Calculated properties

Calculations on a sodium interstitial neighboring zinc on a lattice site in diamond cubic elemental silicon (charge 0, spin 1/2, about Cs symmetry, nucleus: Na with 1 Zn at 2.50 Å and 9 Si at 2.54 to 2.83 Å, part of the defect, 2.77 Å from the atom with the most spin) with DFT-HSE06 (remark: probably depends on the cell's size; the isotropic part lacks core polarization) yield a principal ²³Na hyperfine coupling constant (smallest in magnitude) of 0.39 MHz, a ²³Na HFC principal value A_i (middle in magnitude) of -5.53 MHz and a principal ²³Na hyperfine coupling constant (largest in magnitude) of -5.75 MHz.